Simulation summary

crystal  case  theory  remark  Ru 3d5/2 chemical shift referenced to the substrate's own Ru 3d5/2 line [eV]
bare RuAl(110) surface  surface Ru atom (bonded to 6 Al and 4 Ru, and to N of the adsorbate; 0.2 Å above the adsorbate-free surface's top heavy atom) beside intact adsorbed N2, θ = 1.00 nm⁻²  RPBE ΔSCF on r2SCAN+rVV10 geometries  its lab check passed, but had no case like this  0.41